{"formula": "hexagonal SrRu3Ga2", "sg": "P6/mmm", "xc": "SCAN+rVV10", "remark": "doubtful", "volume [A^3/atom]": 17.4}
{"formula": "cubic Mn2CoGa", "sg": "F-43m", "case": "ε_biax = +3.6% in the (001) plane", "xc": "LDA", "remark": "doubtful", "volume [A^3/atom]": 11.2}
{"formula": "tetragonal ZrPdAg", "sg": "I4mm", "xc": "mBEEF", "volume [A^3/atom]": 17.8}
{"formula": "GaAl2N3", "sg": "P-3m1", "case": "at 6 GPa", "xc": "PBEsol", "volume [A^3/atom]": 8.5}